Simulation summary

| formula | space group | case | theory | remark | result |
|---|---|---|---|---|---|
| aluminum arsenide | F4̄3m | CTB on (111), a rotation twin, under 3% tensile strain along the plane's normal, counting the work against that constant stress | PBEsol on r2SCAN geometries | not checked against measurements | planar fault energy 4.1 mJ/m² |
| gallium phosphide | F4̄3m | (111) extrinsic stacking fault | r2SCAN | not checked against measurements | planar fault energy 43.2 mJ/m²; unrelaxed fault energy 45.2 mJ/m² |